Calculated properties

Formula, System, Method, Remark, "Stable defect charge at EF − EV = 0, with EV that of Ge [e]", Stable charge state with the Fermi level at the conduction band minimum of Ge [e]
interstitial H near the interface of Al2O3 on Ge(001), "3.9 Å into the Ge from interface 1, the upper (001) face of Ge against Al2O3, bonded to 2 Ge at charge +1, bonded to 1 Ge at charge -1", TASK, one site in one model; shallow levels aren't counted, 1, -1